- free-standing slab model of the anatase (I41/amd) TiO2 (100) surface containing 8 cation layers, bare: r2SCAN+rVV10 (remark: not checked against measurements) in-plane surface stress τ in the direction of the 3.77 Å cell vector (positive in tension) 2.41 N/m, surface stress τ transverse to the 3.77 Å unit-cell edge (τ > 0 tensile) 1.10 N/m, magnitude of the surface stress f_xy (x along the 3.77 Å cell edge) 0.00 N/m